crystal, symmetry, theory, result, measured
NiUSe₃, No. 62, r2SCAN meta-GGA, ρ_calc 8.29 g/cm^3; energy relative to competing phases 45 meV/atom; cohesive energy per atom 4.58 eV atom⁻¹; density of states at the Fermi energy 0.08 per eV per atom, -
TlTeI₃, No. 1, r2SCAN meta-GGA, ρ_calc 5.38 g/cm^3; energy relative to competing phases 48 meV/atom; cohesive energy per atom 1.98 eV atom⁻¹, -
pyrochlore Gd₂Ti₂O₇, -, r2SCAN meta-GGA, ρ_calc 6.58 g/cm^3; energy relative to competing phases -7 meV/atom; cohesive energy per atom 6.98 eV atom⁻¹, density = 6660 kg/m³
Nb₂VC₃, No. 12, r2SCAN meta-GGA, ρ_calc 7.12 g/cm^3; energy relative to competing phases 75 meV/atom; cohesive energy per atom 7.29 eV atom⁻¹; density of states at the Fermi energy 0.34 per eV per atom, -
Sc₄HfN₅, No. 71, r2SCAN meta-GGA, ρ_calc 6.25 g/cm^3; energy relative to competing phases 6 meV/atom; cohesive energy per atom 6.83 eV atom⁻¹; density of states at the Fermi energy 0.13 per eV per atom, -
ordered Mg₀.₅Cd₀.₅O, No. 166, r2SCAN meta-GGA, ρ_calc 6.27 g/cm^3; energy relative to competing phases 59 meV/atom; cohesive energy per atom 4.17 eV atom⁻¹, -
ordered MgSe₀.₅S₀.₅, No. 160, r2SCAN meta-GGA, ρ_calc 2.71 g/cm^3; energy relative to competing phases 28 meV/atom; cohesive energy per atom 3.77 eV atom⁻¹, -
LiBa₂Al(CN₂)₄, No. 19, r2SCAN+rVV10, ρ_calc 3.29 g/cm^3; energy relative to competing phases -10 meV/atom; cohesive energy per atom 5.79 eV atom⁻¹, -